Within DFT-r2SCAN, FeCo4Ga (P3m1) is found to have a V/N of 11 A^3/atom.
DyCoSi (No. 62) was studied in DFT-r2SCAN, where its modulus of elasticity in shear equals 62 GPa and its modulus of elasticity equals 153 GPa.